1. KNdW2O8 (C2/m, no. 12): HSE06 (remark: doubtful) theoretical maximum bandgap in the neighbourhood of the Fermi energy 5.150 eV, theoretical gap between the highest occupied and lowest unoccupied levels 5.150 eV
2. stannite Ag2CdGeSe4 (I-42m, no. 121): r²SCANh theoretical maximum bandgap in the neighbourhood of the Fermi energy 0.924 eV, theoretical gap between the highest occupied and lowest unoccupied levels 0.924 eV
3. BaSnNb2O8 (P-1, no. 2), neutral missing O atom (v_O) (site 1 of 3), 36 atoms per supercell: HSE06 theoretical maximum bandgap in the neighbourhood of the Fermi energy 3.901 eV, theoretical gap between the highest occupied and lowest unoccupied levels 3.901 eV
4. Al4P2AsSb (Amm2, no. 38), neutral Al on the Sb site (Al_Sb), 32 atoms per supercell: HSEsol theoretical maximum bandgap in the neighbourhood of the Fermi energy 0.286 eV, theoretical gap between the highest occupied and lowest unoccupied levels 0.286 eV, total spin magnetic moment of the cell 0.000 μB, highest spin magnetic moment among all atomic sites 0.000 μB